| crystal | system | theory | remark | result |
|---|---|---|---|---|
| clean Si(001)-2×1 | band of the antisymmetric deformation of SiH3 bonded to Sn (2 modes per cell) at the reacting site after the step SiH4(g) → SiH3* + H* (at the two atoms of one dimer (bare Si and bare Sn)), 2.4 nm² cell | rev-vdW-DF2 | the product may have lower forms | harmonic band position averaged over modes with intensities as weights 905 1/cm |
| alpha-cristobalite SiO2 (101) surface carrying 4.9 × 10¹⁴ single silanols/cm² | band of the bend of OH bonded to Hf and Si (one mode per cell) at the reacting site after the step Hf-O-H* + ZrCl4 → Hf-O-ZrCl3* + HCl (earlier: HfCl4 binds at O-H and loses Cl as HCl, then H2O replaces the grafted group's Cl with OH, releasing HCl (three times)), 1.6 nm² surface cell | r²SCAN+rVV10 | such values missed their lab check in r2SCAN+rVV10; the product may have lower forms | wave number (harmonic) 1113 1/cm; harmonic vibrational frequency upon H-to-D isotopic substitution 870 1/cm |